Crystal & Case & Method & Remark & ¹⁷⁷Hf isotropic hyperfine parameter a$_{iso}$ [MHz] & ¹⁷⁷Hf anisotropic hyperfine parameter b (A∥ = a + 2b) [MHz] \\
\hline
m-hafnia & F-Y pair (FO–YHf), charge -1, spin 1/2, on the O site with 3 Hf at a mean 2.08 Å, about C1 symmetry, nucleus: Hf with 7 O at 2.07 to 2.25 Å, 3.19 Å from the atom with the most spin & hybrid DFT (HSE06) & hardly checked against measurements for such a metal; the orbital term is left out, and may be large; the isotropic part lacks core polarization & -18.7 & 6.04 \\